DFT results

potassium molybdenum bromide (K3Mo2Br9) in P6_3/m / r2SCAN+U+rVV10 / enthalpy of formation: -1.36 eV/atom
indium hafnium sulfide (In2HfS3) in P2_1/m / r2SCAN / enthalpy of formation: -1.12 eV/atom
bismuth gallium oxide (Bi3GaO6) in Cmc2_1 / HSE06 / enthalpy of formation: -1.27 eV/atom
ScSb3Te6 in R-3m / optB86b-vdW / enthalpy of formation: -0.39 eV/atom
TiCo7 intermetallic in Fm-3m / r2SCAN / enthalpy of formation: -0.05 eV/atom
V3Zn2 intermetallic in I4/mmm / r2SCAN / enthalpy of formation: -0.09 eV/atom
BiAlTeO6 in P-31c / r2SCAN / enthalpy of formation: -1.83 eV/atom
W7Mo intermetallic in R-3m / r2SCAN / enthalpy of formation: 0.00 eV/atom